Simulation summary

crystal  symmetry  system  method  remark  result
trigonal Mo4Cr2CN5  No. 156  -  SevenNet-0 (machine-learned potential)  without LO-TO splitting  highest zone-center phonon 607 cm⁻¹
tetragonal Sr2RuTaO6  No. 123  +1.6% equibiaxial strain in (001), other strain components zero  DFT-PBEsol  -  magnetic moment 0.10 μB per atom
trigonal ZrSiGe2  No. 156  -  DFT-PBE  -  formation energy 0.19 eV per atom
monoclinic ordered Hf0.25Ti0.75Si0.75Ge0.25  No. 6  +2.4% isotropic strain within the (010) plane  DFT-PBE  -  longest distance from Ti to its first shell of neighbours 2.936 Å; strain normal to the (010) plane -1.827 %
trigonal Mg3Sb2  No. 164  -0.75% isotropic strain within the (0001) plane  MACE-MPA-0+D3(BJ) (machine-learned potential)  -  lowest optical phonon at the zone centre (negative if imaginary) 71.27 cm⁻¹
trigonal ordered Cd0.5Zn0.5O  No. 156  -1% isotropic strain within the (0001) plane  hybrid DFT (HSE06)  -  calculated smallest direct gap 1.449 eV
SiSb  P-6m2  -  DFT-PBE  -  calculated band gap 0.00 eV
monoclinic YInN2  No. 11  +3% isotropic strain within the (010) plane  DFT-PBEsol  -  energy relative to the unstrained cell 21.92 meV/atom; mean in-plane stress, positive in tension 8.166 GPa
TiPd2Zn  Fm-3m  -  DFT-PBEsol  -  lattice constant a 6.137 Å; density 9.370 g/cm³; mean distance to the nearest neighbour 2.658 Å
Sn2Ti2SSe7  P3m1  -  DFT (LDA)  doubtful: it includes the strain energy of another functional's geometry  formation energy -0.72 eV per atom
tetragonal TmAg2B2C  No. 139  -  SevenNet-l3i5 (machine-learned potential)  -  elastic constant C44 6.32 GPa; Poisson's ratio (Hill average) 0.432
ZrSSe  -  isolated sheet  HSE06@PBE  doubtful  ionization energy 6.24 eV